Simulation summary

monoclinic ordered Mg$_{0.25}$Cd$_{0.25}$Zn$_{0.5}$O (Cm) | MACE-MPA-0 (machine-learned potential) (remark: without LO-TO splitting) | top zone-centre optical mode: 508 1/cm
FeB-type TiSi (Pnma), +2.4% uniaxial strain along [001] | PBEsol | density of states N(E) averaged over approximately E$_F$ ± 0.2 eV: 0.328 states/eV per atom | E$_{strained}$ − E$_{unstrained}$: 7.127 meV/atom | stress along the uniaxial loading direction (positive for tension): 6.560 GPa